formula; symmetry; system; method; remark; highest zone-center phonon frequency [cm⁻¹]
Co₈B₃C; P422; -; DFT (r2SCAN); "doubtful; without LO-TO splitting"; 548
Pt₇Ni₂; P3̄1m; at 7.5 GPa; MEAM (force field); without LO-TO splitting; 217
CaSnBr₄; C2/m; -; r²SCAN+rVV10; without LO-TO splitting; 216
Cd₃Zn₃S₂Se₄; P3m1; -; DFT (PBEsol); without LO-TO splitting; 316
TaCr₂; Fd3̄m; +2% uniaxial strain along [111], other dimensions held; hybrid DFT (HSE06); without LO-TO splitting; 401
Cd2Zn4S5Se; R3m; -; DFT (PBEsol); without LO-TO splitting; 339
Ni₂Ga₂Sn; P3̄m1; -4.5% biaxial strain in the (0001) plane, other dimensions held; hybrid DFT (HSE06); without LO-TO splitting; 281
Au₄In₇Cu; P4̄3m; -; hybrid DFT (HSE06); without LO-TO splitting; 159